formula & system & theory & remark & ⁶⁷Zn C_Q [MHz] & EFG asymmetry parameter η \\
\hline
amorphous form of InGaZnO$_4$ & Zn atom (bonded to 6 O at 2.02 to 2.36 Å), undefected host, quenched structure no. 5 & DFT-r2SCAN & such values missed their lab check; a learned potential made the glass & 16.0 & 0.39 \\